Simulation summary

r2SCAN+rVV10 run on disordered RuO2 layer on Ru(0001), with 3.8 OH per nm² (a model of ruthenium's native oxide), reaction O-H* + Ru(EtCp)2 → O-Ru(EtCp)* + EtCpH (Ru(EtCp)2 = bis(ethylcyclopentadienyl)ruthenium), in-plane cell area 1.57 nm² (remark: this method missed its lab check on barriers; a lower path may exist; one patch of a glass that a learned potential made) finished: reaction barrier from the adsorbed state = 1.57 eV, TS energy relative to separated reactants = 0.28 eV
ωB97M-V//r2SCAN+rVV10 run on aminated monoclinic HfO2(001), with 3.8 bridging NH2 and 3.8 bridging OH per nm², reaction C4H9S* → C4H8 + S* + H* at a full inhibitor layer of butanethiol (bound by BuSH + NH2* → C4H9S* + NH3; 3.8 per nm²), 1.06 nm² cell (remark: r2SCAN+rVV10 missed its lab check on layers' densities and losses; a higher saddle may lie on the way; other bonds change too; the slab has a lower form) finished: activation energy = 3.39 eV